First-principles data

crystal & system & theory & remark & result \\
\hline
α-cristobalite SiO2(101) with a surface Cl concentration of 4.9 × 10¹⁴ atoms/cm² & etch step (*O)2SiCl2 + HF(g) → (*O)SiCl2F + *OH (HF breaking the Si-O back bond; once the site has reacted with 1 HCl), cell area 1.63 nm² & RPBE//r2SCAN+rVV10 & not checked against measurements & E_ads = E(surface + reactant) − E(surface) − E(reactant) 0.17 eV; E_rxn (product minus isolated reactants) 0.65 eV; reaction energy at the most favourable site found (product relative to separated reactants) -0.43 eV \\
Zn atom inserted into amorphous Zr2Al2O7 & net charge +2, mean of the cells & r²SCAN & not checked against measurements; a learned potential made the glass; a lower path may be missing & migration energy barrier to a distance of 10 Å, referenced to the lowest site 2.38 eV \\